Computed values

Al in Fm3̄m, free-standing (111) slab, 0.69 nm thick,, slab of 3 atomic layers, ordered N adlayer (7.3 atoms/nm²) on the top surface, 300 K, transport along [12̄1] / r2SCAN (remark: not checked against measurements) / ballistic-limit G/W 7.48 G₀/nm / conductance per unit cross-section in the ballistic limit 0.839 ×10¹⁵ S/m² / Sharvin conductance per unit area relative to the bulk value 0.589 / conductivity normalised by its bulk value at the same constant τ 0.353 / ballistic conductance ratio G/G_clean (same crystallographic direction) 0.684
NiAl in Pm-3m, free-standing 1.29 nm thick (100) film, 9 atomic layers, both faces Al-terminated, 300 K, current along [011] / RPBE on rescaled r²SCAN geometries (remark: not checked against measurements) / ballistic-limit G/W 16.3 G₀/nm / conductance per unit cross-section in the ballistic limit 0.963 ×10¹⁵ S/m² / Sharvin conductance per unit area relative to the bulk value 0.966 / conductivity normalised by its bulk value at the same constant τ 0.947
Ag in Fm3̄m, free-standing (111) slab, 1.42 nm thick,, 6-layer slab at 300 K, current in the [101̄] direction / r2SCAN (remark: not checked against measurements) / G_ball/W (ΔEF = -0.2 eV) 16.4 G₀/nm / G_ball/W (ΔEF = -0.1 eV) 16.6 G₀/nm / G_ball/W (ΔEF = +0.1 eV) 16.8 G₀/nm / G_ball/W (ΔEF = +0.2 eV) 17.0 G₀/nm
Cu in Fm3̄m, free-standing (100) slab, 1.43 nm thick,, 8-layer slab at 300 K, current in the [011] direction / r2SCAN (remark: not checked against measurements) / G_ball/W (ΔEF = -0.2 eV) 20.3 G₀/nm / G_ball/W (ΔEF = -0.1 eV) 20.6 G₀/nm / G_ball/W (ΔEF = +0.1 eV) 21.3 G₀/nm / G_ball/W (ΔEF = +0.2 eV) 21.6 G₀/nm
ZrN in Fm3̄m, free-standing (110) slab, 0.65 nm thick,, 4-layer slab at 300 K, current in the [001] direction / RPBE on rescaled r²SCAN geometries (remark: not checked against measurements; functionals differ widely on its moments) / ballistic-limit G/W 6.30 G₀/nm / conductance per unit cross-section in the ballistic limit 0.747 ×10¹⁵ S/m² / Sharvin conductance per unit area relative to the bulk value 0.726 / conductivity normalised by its bulk value at the same constant τ 0.412 / G↑/(G↑ + G↓) in the ballistic limit (↑ = majority spin) 48 %
Ir in Fm3̄m, free-standing (100) slab, 1.16 nm thick,, slab of 6 atomic layers, ordered Cl adlayer (6.7 atoms/nm²) on the top surface, 300 K, transport along [001] / PBEsol on rescaled r²SCAN geometries (remark: not checked against measurements) / ballistic-limit G/W 19.0 G₀/nm / conductance per unit cross-section in the ballistic limit 1.28 ×10¹⁵ S/m² / Sharvin conductance per unit area relative to the bulk value 0.621 / conductivity normalised by its bulk value at the same constant τ 0.396 / ballistic conductance ratio G/G_clean (same crystallographic direction) 0.724
Ru in P6₃/mmc, free-standing (101̄0) slab, 0.94 nm thick,, conduction along [12̄10] at 300 K, 8 layers of atoms, each face ending in Ru and cut 0.78 Å above the layer beneath / r2SCAN (remark: not checked against measurements; magnetic here, unlike the bulk, perhaps spuriously; functionals differ widely on its moments) / ballistic-limit G/W 16.6 G₀/nm / conductance per unit cross-section in the ballistic limit 1.37 ×10¹⁵ S/m² / Sharvin conductance per unit area relative to the bulk value 0.942 / conductivity normalised by its bulk value at the same constant τ 0.712 / G↑/(G↑ + G↓) in the ballistic limit (↑ = majority spin) 53 %
IrAl in Pm-3m, free-standing 1.06 nm thick (110) film, 5 atomic layers, with 7.9 H atoms/nm² adsorbed in an ordered layer on the top face, 300 K, current along [001] / PBEsol on rescaled r²SCAN geometries (remark: not checked against measurements) / ballistic-limit G/W 8.61 G₀/nm / conductance per unit cross-section in the ballistic limit 0.631 ×10¹⁵ S/m² / Sharvin conductance per unit area relative to the bulk value 1.84 / conductivity normalised by its bulk value at the same constant τ 1.80 / ballistic conductance ratio G/G_clean (same crystallographic direction) 0.786
W in Im3̄m, free-standing (100) slab, 0.48 nm thick,, 3-layer slab at 300 K, current in the [011] direction / RPBE on rescaled r²SCAN geometries (remark: not checked against measurements; functionals differ widely on its moments) / G_ball/W (ΔEF = -0.2 eV) 9.36 G₀/nm / G_ball/W (ΔEF = -0.1 eV) 10.4 G₀/nm / G_ball/W (ΔEF = +0.1 eV) 11.1 G₀/nm / G_ball/W (ΔEF = +0.2 eV) 11.0 G₀/nm
CoAl in Pm-3m, free-standing 2.96 nm thick (100) film, 21 atomic layers, both faces Al-terminated, 300 K, current along [010] / r²SCAN on rescaled PBEsol geometries (remark: not checked against measurements; a lower magnetic state may have been missed) / ballistic-limit G/W 17.5 G₀/nm / conductance per unit cross-section in the ballistic limit 0.458 ×10¹⁵ S/m² / Sharvin conductance per unit area relative to the bulk value 1.10 / conductivity normalised by its bulk value at the same constant τ 1.12 / G↑/(G↑ + G↓) in the ballistic limit (↑ = majority spin) 70 %
Au in Fm3̄m, free-standing (111) slab, 1.19 nm thick,, 5-layer slab at 300 K, current in the [101̄] direction / RPBE on rescaled r²SCAN geometries (remark: not checked against measurements) / G_ball/W (ΔEF = -0.2 eV) 13.6 G₀/nm / G_ball/W (ΔEF = -0.1 eV) 13.9 G₀/nm / G_ball/W (ΔEF = +0.1 eV) 14.1 G₀/nm / G_ball/W (ΔEF = +0.2 eV) 14.1 G₀/nm
AlRh in Pm3̄m, free-standing (111) slab, 1.8 nm thick,, 21 atomic planes, both outermost planes Al, [12̄1] transport at 300 K / PBEsol + non-self-consistent spin-orbit coupling on rescaled r²SCAN geometries (remark: not checked against measurements) / ballistic-limit G/W 10.6 G₀/nm / conductance per unit cross-section in the ballistic limit 0.456 ×10¹⁵ S/m² / Sharvin conductance per unit area relative to the bulk value 1.05 / conductivity normalised by its bulk value at the same constant τ 0.792
Rh in Fm3̄m, free-standing (100) slab, 0.95 nm thick,, 5-layer slab at 300 K, current in the [001] direction / RPBE on rescaled r²SCAN geometries (remark: not checked against measurements) / G_ball/W (ΔEF = -0.2 eV) 23.9 G₀/nm / G_ball/W (ΔEF = -0.1 eV) 23.3 G₀/nm / G_ball/W (ΔEF = +0.1 eV) 24.3 G₀/nm / G_ball/W (ΔEF = +0.2 eV) 23.9 G₀/nm
AlRu in Pm3̄m, free-standing (111) slab, 1.12 nm thick,, 13 atomic planes, Al termination on each side, ordered Cl adsorption on the top surface at 6.5 atoms nm⁻², [101̄] transport at 300 K / PBEsol on rescaled r²SCAN geometries (remark: not checked against measurements) / G_ball/W (ΔEF = -0.2 eV) 12.2 G₀/nm / G_ball/W (ΔEF = -0.1 eV) 11.7 G₀/nm / G_ball/W (ΔEF = +0.1 eV) 9.90 G₀/nm / G_ball/W (ΔEF = +0.2 eV) 8.79 G₀/nm
AlPt in P2₁3, free-standing (100) slab, 1.71 nm thick,, at 300 K, transport along the less conducting in-plane <100> axis, 14 atomic layers thick, two Al/Pt surfaces each cut 0.92 Å above the adjacent Al/Pt layer / r2SCAN (remark: not checked against measurements) / ballistic-limit G/W 4.80 G₀/nm / conductance per unit cross-section in the ballistic limit 0.218 ×10¹⁵ S/m² / Sharvin conductance per unit area relative to the bulk value 1.08 / conductivity normalised by its bulk value at the same constant τ 0.990
Ta in Im3̄m, free-standing (111) slab, 0.67 nm thick,, 7-layer slab at 300 K, current in the [101̄] direction / RPBE on rescaled r²SCAN geometries (remark: not checked against measurements; functionals differ widely on its moments) / G_ball/W (ΔEF = -0.2 eV) 5.96 G₀/nm / G_ball/W (ΔEF = -0.1 eV) 6.45 G₀/nm / G_ball/W (ΔEF = +0.1 eV) 6.46 G₀/nm / G_ball/W (ΔEF = +0.2 eV) 4.97 G₀/nm
Os in P63/mmc, free-standing 0.65 nm thick (0001) film, 3 atomic layers, 300 K, current along [1-100] / r2SCAN (remark: not checked against measurements) / ballistic-limit G/W 12.1 G₀/nm / conductance per unit cross-section in the ballistic limit 1.44 ×10¹⁵ S/m² / Sharvin conductance per unit area relative to the bulk value 1.28 / conductivity normalised by its bulk value at the same constant τ 1.09
ScAl₃ in Pm3̄m, free-standing (100) slab, 0.61 nm thick,, 3 atomic planes, both outermost planes Al, [010] transport at 300 K / RPBE on rescaled r²SCAN geometries (remark: not checked against measurements) / ballistic-limit G/W 5.66 G₀/nm / conductance per unit cross-section in the ballistic limit 0.707 ×10¹⁵ S/m² / Sharvin conductance per unit area relative to the bulk value 1.23 / conductivity normalised by its bulk value at the same constant τ 0.885
TiSi₂ in Fddd, free-standing (001) slab, 0.64 nm thick,, a < b < c setting, 3 atomic layers thick, ordered O adlayer on the top surface at 5.1 atoms/nm², T = 300 K, transport along [100] / RPBE on rescaled r²SCAN geometries (remark: not checked against measurements) / G_ball/W (ΔEF = -0.2 eV) 2.87 G₀/nm / G_ball/W (ΔEF = -0.1 eV) 2.62 G₀/nm / G_ball/W (ΔEF = +0.1 eV) 3.14 G₀/nm / G_ball/W (ΔEF = +0.2 eV) 4.06 G₀/nm
Pd₂Si in P6̄2m, free-standing (101̄0) slab, 1.12 nm thick,, 14 atomic layers thick, terminated on each side by Pd 0.34 Å above the next Si plane before relaxation, current in the [0001] direction at 300 K / RPBE on rescaled r²SCAN geometries (remark: not checked against measurements) / G_ball/W (ΔEF = -0.2 eV) 5.65 G₀/nm / G_ball/W (ΔEF = -0.1 eV) 4.63 G₀/nm / G_ball/W (ΔEF = +0.1 eV) 5.90 G₀/nm / G_ball/W (ΔEF = +0.2 eV) 5.64 G₀/nm
CoSi₂ in Fm3̄m, free-standing (110) slab, 1.13 nm thick,, slab of 6 atomic layers, ordered F adlayer (5 atoms/nm²) on the top surface, 300 K, transport along [001] / r2SCAN (remark: not checked against measurements) / G_ball/W (ΔEF = -0.2 eV) 4.99 G₀/nm / G_ball/W (ΔEF = -0.1 eV) 4.64 G₀/nm / G_ball/W (ΔEF = +0.1 eV) 6.24 G₀/nm / G_ball/W (ΔEF = +0.2 eV) 5.76 G₀/nm
TiAl₃ in I4/mmm, free-standing (001) slab, 1.07 nm thick,, D022 structure, 5 atomic layers, both faces Al-terminated, 300 K, current along [010] / RPBE on rescaled r²SCAN geometries (remark: not checked against measurements) / G_ball/W (ΔEF = -0.2 eV) 5.74 G₀/nm / G_ball/W (ΔEF = -0.1 eV) 5.73 G₀/nm / G_ball/W (ΔEF = +0.1 eV) 5.10 G₀/nm / G_ball/W (ΔEF = +0.2 eV) 5.25 G₀/nm
NiSi in Pnma, free-standing (100) slab, 0.77 nm thick,, atomic layers: 12, termination: Si on Ni (both surfaces), as-cut outer layer spacing: 0.87 Å, adsorbate: N (ordered, top surface), coverage: 5.4 atoms/nm², temperature: 300 K, current direction: [010] / RPBE on rescaled r²SCAN geometries (remark: not checked against measurements; partly reconstructed from the ideal cut) / ballistic-limit G/W 5.74 G₀/nm / conductance per unit cross-section in the ballistic limit 0.570 ×10¹⁵ S/m² / Sharvin conductance per unit area relative to the bulk value 1.01 / conductivity normalised by its bulk value at the same constant τ 0.694 / ballistic conductance ratio G/G_clean (same crystallographic direction) 0.911
MoSi2 in I4/mmm, free-standing 1.78 nm thick (101) film, 18 atomic layers, both faces Si-terminated and cut 0.99 Å above the next Mo layer, 300 K, current along [1-1-1] / r2SCAN (remark: not checked against measurements) / ballistic-limit G/W 6.93 G₀/nm / conductance per unit cross-section in the ballistic limit 0.302 ×10¹⁵ S/m² / Sharvin conductance per unit area relative to the bulk value 2.23 / conductivity normalised by its bulk value at the same constant τ 1.26